According to HSE06 hybrid DFT, Ca3N2 (space group #206) has a theoretical smallest direct gap of 2.10 eV. When it is measured, the band gap is 1.55 eV (α, anti-bixbyite).
According to r2SCAN meta-GGA, Ga2KPt3 (space group #191) has a modulus of rigidity (G) of 59 GPa and a modulus of elasticity of 153 GPa.
At the r2SCAN meta-GGA level, an AlBaLaO6Ti(201) slab (space group #99) shows a surface formation energy of 1.36 J m-2.
At the r2SCAN meta-GGA level, Ir16O48Sr7Zn (space group #8) shows a maximum magnetic moment on an individual atom of 0.73 μ_B, a μ_0M_s of 0.00 T and a ferromagnetic stabilization energy relative to the lowest competing magnetic order of -9 meV per magnetic atom.